Calculated properties

Compound, Space group, Method, Bulk modulus K [GPa]
ZrP2O6S, I-42d, r2SCAN+rVV10, 80
Pb2Tl2O3, "C2/c, #15", r²SCAN, 19